compound  case  theory  remark  Et − Ev (+3/+2), GaN [eV]
O-vacancy–2H complex near the interface of an Al2O3 overlayer on GaN(0001)  2.7 Å inside the a-Al2O3 layer, measured from interface 1 with the Ga-face (0001) of GaN  r2SCAN  one site in one model; one charge is only metastable; the passivant doesn't stay bonded at the defect; the defect moves or rebonds away from this site; the same calculation in HSE06 missed its lab check  -0.43